Simulation summary

We ran DFT-PBEsol on boron replacing tin in kesterite copper zinc tin selenide (1-in-4 replacement) and found that its substitution energy is 1.26 eV.
We ran TM on TiVSn2S8 (P2/m) and found that its net magnetic moment μ is 0.08 μB per atom.
We ran DFT-r2SCAN on silicon replacing nitrogen (next to 2 Ga and 4 Sc) in ordered Sc0.75Ga0.25N (Cmmm) (doped with 25% silicon) and found that its unit cell dimension a is 6.603 Å, its lattice parameter b is 10.27 Å, its unit-cell edge length c is 3.182 Å, its mean distance between the dopant and its 6 nearest neighbours is 2.643 Å and its ΔV/V (per-atom volumes) is 21.24 %.
We ran PET-OMat-S (machine-learned potential) on a neutral nickel vacancy in Ni2CuSn (P4/mmm) (32-atom simulation cell, with respect to the elemental phases) and found that its defect formation enthalpy ΔHf is 0.74 eV.
When ScSbSe3 (R3m) is calculated with rev-vdW-DF2, the compression modulus is 37 GPa.
We ran DFT-HSE06 on the (110) face of ordered AlP0.5As0.5 (I-42d) (d_slab = 7.9 Å) and found that its conduction band minimum below the vacuum level is 4.12 eV.
We ran optB88-vdW on lead replacing aluminum (site 3 of 3) in RuNi4Al5 (P4/mmm) (1-in-20 replacement) (remark: doubtful: it includes the strain energy of another functional's geometry) and found that its substitution energy is 2.99 eV.
When a thin film exposing the (110) face of Ta2NbRu2Cu (thickness ~8 Å, Ir replacing the outermost Ru atoms) is calculated with vdW-DF3-opt2, the WF is 4.49 eV.
We ran PET-OMat-S (machine-learned potential) on IrAg2NiAl4 (Fmm2) and found that its mean atomic volume is 14.5 Å³/atom.
When molybdenum replacing platinum in PtTe (R-3m) (1-in-14 replacement) is calculated with r2SCAN-L, the DOS within ~0.4 eV of EF is 0.483 states/eV per atom.
When PdPtGe2S8 (C2/m) is calculated with DFT (LDA) (remark: doubtful: it relaxed to a cell whose proportions differ from the given one's by over 8%), the formation energy per atom is -0.61 eV per atom.
We ran r2SCAN+rVV10 on the (110) face of Ti3Ni5 (P4/mmm) (d_slab = 6.5 Å) and found that its theoretical E_gap is 0.00 eV.
We ran HSE06+D3 on a 2D sheet of SnPt3S8 (P2/m) (2-layer slab) and found that its theoretical E_gap is 2.14 eV.
When the (100) face of NbRhNi (Amm2) (d_slab = 17.3 Å) is calculated with MS0, the WF is 4.44 eV.
When Ni2GaP (P21/c) is calculated with MACE-MPA-0 (machine-learned potential), the compression modulus is 127 GPa.
We ran DFT-HSE06 on Mg2Cd3ZnTe6 (Cm) (remark: doubtful: it includes the strain energy of another functional's geometry) and found that its formation energy per atom is -0.73 eV per atom.